Formula; Space group; Method; ε′(633 nm); Im(ε) at 633 nm
Ce6Mg23As; Fm-3m; DFT-r2SCAN; -7.2; 17
Y5Bi4Te; Immm; r²SCAN+rVV10; 12; 11
tetragonal Al4Ga; I4/mmm, No. 139; DFT-r2SCAN; -61; 34
orthorhombic Al2ZnPt2NiZr3; Amm2, No. 38; DFT-r2SCAN; 0.70; 28
cubic RuCrVTa; F-43m, No. 216; DFT-r2SCAN; -3.4; 35
orthorhombic ScRb2Se3; Cmcm, No. 63; r²SCAN+rVV10; 2.7; 0.49
tetragonal Zn3Cu12Ge; P4/mmm, No. 123; DFT-r2SCAN; -15; 6.0
monoclinic Zn6Rh2Mg; C2/m, No. 12; DFT-r2SCAN; -4.5; 15
Pd2SnGe; Pmc21; DFT-r2SCAN; -1.2; 26
orthorhombic La3BaSe4; Cmmm, No. 65; r²SCAN+rVV10; 0.30; 3.2
monoclinic SnPd2BaSb; P21/m, No. 11; DFT-r2SCAN; -7.3; 8.7
tetragonal AlBe2Zr2; P4/mbm, No. 127; DFT-r2SCAN; 0.64; 26
tetragonal BiNi4La2As3; P-4m2, No. 115; DFT-r2SCAN; 4.2; 15
orthorhombic AuYLa2; Imm2, No. 44; DFT-r2SCAN; -5.9; 20
tetragonal Ga4Pt3IrSr2; P-4m2, No. 115; DFT-r2SCAN; -6.4; 19
ScHfB4; P6/mmm; DFT-r2SCAN; 9.9; 9.3
hexagonal SnAlSc4N2; P-6m2, No. 187; DFT-r2SCAN; -0.02; 14
tetragonal Zn4Cu3Ni; P4/mmm, No. 123; DFT-r2SCAN; -12; 6.8
orthorhombic Al5NbHf6; Cmmm, No. 65; DFT-r2SCAN; -0.16; 25
orthorhombic In2PdLa5; Pbam, No. 55; DFT-r2SCAN; -3.9; 17
Pd3ZnSb8; R-3; DFT-r2SCAN; 1.3; 33
rhombohedral Al2Pt7CaBa2; R-3m, No. 166; DFT-r2SCAN; -2.7; 17
orthorhombic Ga3Sc2; Fdd2, No. 43; DFT-r2SCAN; -3.1; 20
orthorhombic AlAgY2; Pmma, No. 51; DFT-r2SCAN; -0.20; 20
tetragonal IrCoSrP2; I-4m2, No. 119; DFT-r2SCAN; 0.69; 13
cubic SnLa3C; Pm-3m, No. 221; DFT-r2SCAN; 6.5; 13
orthorhombic SnPdHo; Pnma, No. 62; DFT-r2SCAN; 0.14; 14
hexagonal Ni12Ca2P7; P-6, No. 174; DFT-r2SCAN; -2.5; 16
cubic VTi3; Fm-3m, No. 225; DFT-r2SCAN; 2.5; 11
Sr2AgIn6; P-3m1; DFT-r2SCAN; -12; 14
tetragonal CuIr5Mg2B2; P4/mbm, No. 127; DFT-r2SCAN; -2.9; 14
monoclinic Al2V3; C2/c, No. 15; DFT-r2SCAN; 2.8; 27